Computed values

With r²SCAN, we obtain for TiRh7 in Fm-3m a density of 11.54 g/cm³, an energy above competing phases of -18 meV/atom, a cohesive energy of 5.70 eV/atom and a states at Fermi level of 0.79 per eV per atom. Calculations on KTa2O5 in Cmmm with r2SCAN+rVV10 yield a density of 8.10 g/cm³, an energy above competing phases of 64 meV/atom, a cohesive energy of 6.90 eV/atom and a states at Fermi level of 0.17 per eV per atom.